PBEsol run on Ca₂LaRh [Cmcm] finished: bulk modulus = 30 GPa
MACE-MPA-0 (machine-learned potential) run on TaPt [P4/nmm] finished: bulk modulus = 222 GPa
PET-OMat-S (machine-learned potential) run on Cu₃AgZn₂Zr₂Se₈ [C2] finished: bulk modulus = 56 GPa
PBEsol run on Ti₅GeSb₂ [I4/mcm] finished: bulk modulus = 133 GPa
PET-OMAD-S (machine-learned potential) run on Mg₃Y₃Pt₂Al [P6̄2m] finished: bulk modulus = 73 GPa
PET-OMAD-S (machine-learned potential) run on Ag₂CdGeSe₃Te [Amm2] finished: bulk modulus = 47 GPa
PBEsol run on YRuZn₂ [I4/mmm] finished: bulk modulus = 121 GPa
r2SCAN run on AgCuGa₂Se₄ [I4̄] finished: bulk modulus = 64 GPa
GFN1-xTB (tight binding) run on InGa₅BAs₇ [R3m] finished: bulk modulus = 65 GPa
PET-OMAD-S (machine-learned potential) run on Hf₄AlP [P4/mcc] finished: bulk modulus = 117 GPa
PET-OMAD-S (machine-learned potential) run on Cu₂CdGeS₃Se [Cm] finished: bulk modulus = 73 GPa
MACE-MPA-0 (machine-learned potential) run on KInCl₃ [R3̄] finished: bulk modulus = 16 GPa